DFT results

Compound & Space group & Theory & Remark & Energy relative to the composition-weighted average of In$_3$Ga$_3$As$_5$Sb and In$_3$Ga$_3$P$_5$Sb in their Pm forms [meV atom⁻¹] \\
\hline
Ga$_3$In$_3$AsP$_4$Sb & Pm, monoclinic & HSE03 & doubtful: it includes the strain energy of another functional's geometry & 2.765 \\
Ga$_3$In$_3$As$_4$PSb & Pm, monoclinic & LDA & doubtful: it includes the strain energy of another functional's geometry & 2.471 \\